First-principles data

r2SCAN+SOC predicts that a neutral Cd-on-Te antisite defect (Cd_Te) (next to 4 Cd and 2 Sn) in Sn₄CdTe₅ (I4/mmm) (50-atom supercell, elemental reference states) (remark: doubtful: it includes the strain energy of another functional's geometry) has a formation energy of 1.91 eV.